DFT results

formula, symmetry, functional, result
rhombohedral F3 Na1 Ra1, "R-3c, No. 167", r2SCAN+rVV10, density 6.50 g cm⁻³; formation energy with respect to competing phases 18 meV atom⁻¹; crystal binding energy relative to isolated atoms 4.73 eV per atom
hexagonal K1 Ni3 Sn5, "P6/mmm, No. 191", DFT-PBE, density 5.99 g cm⁻³; formation energy with respect to competing phases 31 meV atom⁻¹; crystal binding energy relative to isolated atoms 3.65 eV per atom; electronic density of states at the Fermi level N(EF) 0.63 per eV per atom
cubic Ru2 Sb1 Sc1, "Fm-3m, No. 225", DFT-r2SCAN, density 9.55 g cm⁻³; formation energy with respect to competing phases -97 meV atom⁻¹; electronic density of states at the Fermi level N(EF) 0.05 per eV per atom
rhombohedral B2 Lu2 N1, "R-3m, No. 166", DFT-r2SCAN, density 10.71 g cm⁻³; formation energy with respect to competing phases 53 meV atom⁻¹; crystal binding energy relative to isolated atoms 6.40 eV per atom; electronic density of states at the Fermi level N(EF) 0.21 per eV per atom
rhombohedral Ba1 Li2 Na2 P2, "R-3m, No. 166", r2SCAN+rVV10, density 2.78 g cm⁻³; crystal binding energy relative to isolated atoms 2.93 eV per atom
hexagonal As1 Na1 Rb2, "P63/mmc, No. 194", r2SCAN+rVV10, density 3.19 g cm⁻³; formation energy with respect to competing phases -16 meV atom⁻¹; crystal binding energy relative to isolated atoms 1.94 eV per atom